Calculated properties

DFT (r2SCAN) run on am-InGaZnO4, O atom (neighbours Zn at 1.97 Å (which has 2 O), Zn at 2.01 Å (4 O), In at 2.20 Å (6 O), In at 2.23 Å (6 O); 2.42 Å from the defect) at an O vacancy holding one H (charge -1; as H on metal; the missing O was bonded to 1 Ga and 2 Zn; nearest metals Ga at 1.7 Å, Zn at 1.9 Å, Zn at 2.1 Å, Ga at 3.2 Å and Ga at 3.6 Å) (remark: not checked against measurements; a learned potential made the glass; it may ionize in a larger cell; metals trap two of the electrons, and in HSE06 such forms are almost never as stable as charge +1; without the cell's charged background, about 0.2 eV higher per unit of positive charge; with the core hole its sign may differ) finished: initial-state O 1s binding-energy shift (relative to its element's mean in the defect-free film) = 0.05 eV, initial-state O 1s binding-energy shift (relative to the same atom without the defect) = 0.57 eV